DFT results

## monoclinic HfO$_2$, Va$_\text{O}$, O site in a shell of 4 Hf, mean radius 2.20 Å, charge states 0 and -1 with net moments of 0 μB and 1 μB respectively
DFT-HSE06 results
remark: such values missed their lab check
ΔE$_{rel}$ at q = 0, initial geometry q = -1: 0.80 eV
dimensionless Huang–Rhys coupling constant S for the defect relaxing in charge state 0 from its charge -1 geometry: 21
effective vibrational energy ħΩ of the charge 0 state along the 0/-1 configuration coordinate: 29 meV
effective vibrational energy ħΩ of the charge -1 state along the 0/-1 configuration coordinate: 28 meV